Simulation summary

Crystal	Symmetry	Case	Method	Surface energy [J/m2]
TiAl₅(11-22)	P6₃22, hexagonal	-	r²SCAN	1.3
Bi₂O(SeO₄)₂(1 0 0)	P-1, triclinic	-	r²SCAN	0.4
MgCd3Te4	P-43m	(100) surface	r2SCAN+rVV10	0.5
KTlGa2Te3	P2/m	(001) surface	r2SCAN+rVV10	0.3
YMg₃As₃(0001)	R-3, rhombohedral	-	r²SCAN	0.7
NbW₂(1 1 4)	I4/mmm, tetragonal	-	r²SCAN	3.4
K₆Mg₃As₄S₁₆(1 0 0)	I-43d, cubic	-	r²SCAN	0.3
ReB2-type WB₂(10-10)	P6₃/mmc, hexagonal	-	r²SCAN	3.3
C54 TiSi₂(1 1 1)	Fddd, orthorhombic	-	r²SCAN	1.6
Ba₂Pd(1 0 1)	I4₁/amd, tetragonal	-	r²SCAN	0.4
MnBeB₃(1 1 -1)	Cm, monoclinic	no spin	r²SCAN	2.4
MnCo₃(1 0 0)	P4/mmm, tetragonal	-	r²SCAN	2.5